ScNbO4 (space group P-4m2) by MACE-MPA-0 (machine-learned potential) → E_f -3.04 eV/atom
monoclinic Hf3 S7 Se1 Zr1 (space group Cm), uniaxial [010] strain of -2.4% by PBE+D3(BJ) → mean atomic volume 21.6 A^3/atom
trigonal Al6 C10 Hf3 V3 (space group P-3m1), -2.25% biaxial strain parallel to (0001) by PBE → density of states N(E) averaged over approximately E_F ± 0.4 eV 0.237 states/eV per atom
Al4P3As (space group R3m), +2.25% shear strain between [1-100] and [0001] by r2SCAN+D3(BJ) → directionally averaged hole effective mass (harmonic mean) 0.365 m₀, E_strain 1.483 meV per atom, shear stress τ 1.020 GPa